| Compound | Symmetry | System | Method | Remark | Result |
|---|---|---|---|---|---|
| monoclinic Ag7Au3(1 0 0) surface | C2/m | 14.4 Å thick | EAM (force field) | - | surface energy σ 1.25 J/m2 |
| Si5C | Cmc21 | neutral C vacancy, 60-atom cell, C-rich | HSE06 | doubtful: it includes the strain energy of another functional's geometry | formation energy 0.34 eV |
| orthorhombic Au3V | Pmmn | point defect Nb_V, 1 out of 8 | TM | doubtful: it includes the strain energy of another functional's geometry | substitution energy E_sub -0.28 eV |
| MnP-type FeAs | Pnma | (001) surface, 5.9 Å film | HSE06 | not the ground state; doubtful: it includes the strain energy of another functional's geometry | surface energy σ 0.33 J/m2 |
| trigonal lutetium oxyselenide (Lu2O2Se) | P-3m1 | (11-20) facet, 7.4 Å thick | LDA | doubtful: it includes the strain energy of another functional's geometry | surface energy σ 1.32 J/m2 |
| monoclinic Ti2HfMg3N6 | C2/m | - | r2SCAN | - | mean atomic volume 10.2 Å³ per atom |
| tetragonal Al11ZnTi4 | P4mm | point defect Cd_Al (site 4 of 7), x_Cd = 9.09% | vdW-DF | - | DOS within ~0.4 eV of E_F 0.418 states/eV per atom |
| tetragonal Fe4RuZr5 | P4/mmm | - | PBEsol | - | lattice parameter along the a axis 3.154 Å; lattice parameter c 15.71 Å; mass per unit volume 8.291 g/cm3; average nearest-neighbour interatomic distance 2.722 Å; shortest nearest-neighbor distance 2.715 Å |